First-principles data

Q: What does r2SCAN+rVV10 give for MgIn2SnN4 (Pc)?
A: The magnetic moment is 0.00 μB/atom.

Q: What does HSE06 give for barium tungsten oxide (Ba₃W₂O₉) (R3̄c)?
A: The magnetic moment is 0.00 μB/atom.

Task: estimate the PBEsol result for potassium bismuth sulfide (KBiS₂) (C2/c).
Answer: magnetic moment 0.00 μB/atom

Task: estimate the r2SCAN+rVV10 result for P4S3I2 (Pnma).
Answer: magnetic moment 0.00 μB/atom

Q: What does r2SCAN give for La3Ga3V2O12 (Ia-3d) (remark: the magnetic order is undecided)?
A: The magnetic moment is 0.00 μB/atom.

Q: What does r2SCAN give for nickel indium tin oxide (Ni₄In₃SnO₁₂) (R3)?
A: The magnetic moment is 0.00 μB/atom.

Task: estimate the r2SCAN result for Hf₁₅N₁₄O₁₀Sn (P1).
Answer: magnetic moment 0.00 μB/atom

Task: estimate the r2SCAN+rVV10 result for 2H-LiNbS2 (P63/mmc).
Answer: magnetic moment 0.00 μB/atom

Task: estimate the r2SCAN+rVV10 result for AlPS4 (P-42c).
Answer: magnetic moment 0.00 μB/atom

Task: estimate the r2SCAN result for BCo₆P₃Pt₁₈ (P4/mmm).
Answer: magnetic moment 0.61 μB/atom

Task: estimate the r2SCANh result for Bi₂C₂K₂Na₂O₁₃Si₂ (C2).
Answer: magnetic moment 0.00 μB/atom

Q: What does r2SCAN give for CNNbSc (R3m)?
A: The magnetic moment is 0.00 μB/atom.

Q: What does r2SCAN give for LaCoSi2 (Cmcm) (remark: the magnetic order is undecided)?
A: The magnetic moment is 0.00 μB/atom.

Q: What does r2SCAN+rVV10 give for cubic antiperovskite GeOSr₃?
A: The magnetic moment is 0.00 μB/atom.

Q: What does r2SCAN give for GeHf₂SiZn₂ (I4mm)?
A: The magnetic moment is 0.00 μB/atom.

Q: What does PBEsol give for magnesium beryllium fluoride (MgBeF₄) (Cmcm)?
A: The magnetic moment is 0.00 μB/atom.

Q: What does r2SCAN give for gallium osmium oxide (GaOsO₄) (C2/m)?
A: The magnetic moment is 0.00 μB/atom.

Task: estimate the r2SCAN result for CNTa₂ (P6₃/mmc).
Answer: magnetic moment 0.00 μB/atom

Task: estimate the r2SCAN+rVV10 result for rubidium strontium hafnium oxide (Rb₂SrHfO₄) (P2/c).
Answer: magnetic moment 0.00 μB/atom

Q: What does r2SCAN+U give for BO₄V (P4̄3n)?
A: The magnetic moment is 0.00 μB/atom.

Task: estimate the r2SCAN result for RbW30Mo12Bi4 (P4/mmm).
Answer: magnetic moment 0.00 μB/atom

Q: What does r2SCAN give for chromium vanadium oxide (CrVO₄) (Cmmm)?
A: The magnetic moment is 0.50 μB/atom.

Q: What does r2SCAN+U give for AuVO4 (C2/c)?
A: The magnetic moment is 0.00 μB/atom.

Task: estimate the r2SCAN+rVV10 result for AlCuSiTe₄ (I4̄).
Answer: magnetic moment 0.00 μB/atom